## NaCaAt₃ (space group P6₃/mmc, No. 194), at 3 GPa
PET-MAD-S 1.6 (machine-learned potential) results
volume: 40.0 Å³ per atom

## wurtsalt ZnZrN2 (space group P3m1), +1.5% biaxial strain in the (0001) plane
DFT-LDA results
volume: 12.1 Å³ per atom

## RbTlS (space group R3m)
r2SCAN meta-GGA results
formation energy: -0.86 eV per atom

## Ni₃PdAg (space group C2/c, No. 15)
r²SCAN+rVV10 results
remark: doubtful: it includes the strain energy of another functional's geometry
energy of mixing from Pd4Ag and Ni4Ag in the Immm structure: 37.95 meV/atom

## Hg₂InAlI₄ (space group P1, No. 1), +2.25% biaxial strain in the (001) plane, other dimensions held
HSE06 hybrid DFT results
theoretical smallest direct gap: 3.008 eV

## ZnSiAs2 (space group R3m)
r2SCAN meta-GGA results
density of states within about 0.2 eV of the Fermi level: 0.099 states/eV per atom

## Pt₅Al (space group P4/mmm, No. 123)
HSE06 hybrid DFT results
formation energy: -0.48 eV per atom

## Re₂CoZn (space group P4mm, No. 99)
HSEsol results
remark: without LO-TO splitting
highest zone-center phonon: 244 cm⁻¹

## SrAl₂TiO₆ (space group R3̄, No. 148)
r2SCAN meta-GGA results
density: 3.764 g/cm³
mean distance to the nearest neighbour: 1.946 Å
lattice constant a: 4.964 Å
lattice constant c: 17.70 Å
mean distance from the Sr site to its 6 nearest neighbours: 2.531 Å

## Hg2Ag3 (space group C2/m)
SOGGA results
density of states within about 0.2 eV of the Fermi level: 0.263 states/eV per atom

## AlZr2Au3 (space group P4/mmm)
DFT (PBEsol) results
remark: without LO-TO splitting
highest zone-center phonon: 245 cm⁻¹

## V2Ag5Au3 (space group Amm2)
BEEF-vdW results
magnetic moment: 0.46 μB per atom